Sn2CdPb3S6 [Amm2]
functional: DFT-r2SCAN
lowest optical phonon at the zone centre (negative if imaginary): -123.4 cm⁻¹

VNbMgO2F8 [Cm], [100] axis strained uniaxially by +3.6%
functional: r²SCAN+D3(BJ)
remark: doubtful: two programs disagree under rVV10
lattice constant c: 7.551 Å

CaMg5Se6 [C2/m]
functional: DFT-r2SCAN
lattice constant a: 6.804 Å
lattice constant b: 11.79 Å
lattice constant c: 6.800 Å
density: 4.103 g/cm³
mean distance to the nearest neighbour: 2.712 Å
β of the conventional cell: 109.5 °

ZnCeLaCa [I4/mmm]
functional: DFT-r2SCAN
remark: doubtful
volume: 33 Å³/atom

Sn2Ba3S7 [I4/mmm]
functional: vdW-DF-cx
density of states within about 0.4 eV of the Fermi level: 0.347 states/eV per atom

BiSrBaF [P4/nmm], at the lattice parameters of BaCaBiF
functional: DFT-HSE06
calculated smallest direct gap: 1.173 eV

Li2CdGeS3Se [Cm]
functional: DFT-HSE06
density: 3.531 g/cm³
mean distance to the nearest neighbour: 2.330 Å
lattice constant a: 7.965 Å
lattice constant b: 7.885 Å
lattice constant c: 6.843 Å
β of the conventional cell: 125.0 °

Sc2Te [P-3m1]
functional: MS-PBEl
density of states within about 0.2 eV of the Fermi level: 1.504 states/eV per atom
mean Fermi velocity: 1.946 10⁵ m/s

Cs2Ba2AsSb [P4mm], at 1 GPa
functional: DFT-HSE06
calculated band gap: 1.7 eV

NbTaHf2Ge2 [P-4m2]
functional: optB86b-vdW
density of states within about 0.2 eV of the Fermi level: 0.376 states/eV per atom

Ni8CrV [P4/m], (001)-plane biaxial strain: -2.4%
functional: DFT-r2SCAN
remark: without LO-TO splitting
highest zone-center phonon frequency: 294 cm-1

GaLa3O [Pm-3m]
functional: DFT-PBEsol
volume: 24 Å³/atom